Computed values

crystal  symmetry  case  theory  remark  result
Cu2Hf  #139  -  SG4  -  N(E) within ~0.4 eV of EF 0.435 states/eV per atom
PdTi2Si2  #12  Si_{Pd}^× center, 30-atom cell, from the pure elements  PBEsol  -  formation enthalpy 1.07 eV
MgRh2NiC  P4/mmm  neutral Mg vacancy, 30-atom cell, from the pure elements  HSE06  doubtful: it includes the strain energy of another functional's geometry  formation enthalpy 3.93 eV
CuAg  #65  (001) slab, 12.4 Å film  EAM (force field)  -  surface energy per unit area 1.22 J/m^2
Cu2Pd5Hf  #139  (100) slab, 6.0 Å film  PBEsol  -  N(E) within ~0.2 eV of EF 0.494 states/eV per atom
Sb2SeTe2  #2  -  rVV10  -  shear modulus (VRH average) 20.60 GPa; modulus of elasticity (Hill average) 51.76 GPa; Hill-averaged Poisson ratio 0.256
ordered Cd0.75Zn0.25S  #9  H_{i}^× center, 32-atom cell, from the pure elements  LDA  doubtful: it includes the strain energy of another functional's geometry  formation enthalpy 1.51 eV
ordered SnS0.5SeTe0.5  #44  In_{Sn} center (next to 1 S, 3 Se and 2 Te), 1 in 12  LDA  -  N(E) within ~0.4 eV of EF 0.234 states/eV per atom
ReMoS3Te  #6  Sb_{Mo} center (3-fold site), 1 in 4  r2SCAN  doubtful: it includes the strain energy of another functional's geometry  substitution energy 3.48 eV
RuWNb2O8  #65  (010) slab, 6.9 Å film  PBEsol  -  surface energy per unit area 1.20 J/m^2
ZnMgGe3O8  #8  -  PBE0  -  computed largest gap near EF 5.537 eV; computed HOMO-LUMO energy gap ΔEHL 5.537 eV
Ga3In2P3S3  #6  Vac_{P}^× center (next to 4 Ga), 33-atom cell  r2SCAN  doubtful  computed largest gap near EF 0.402 eV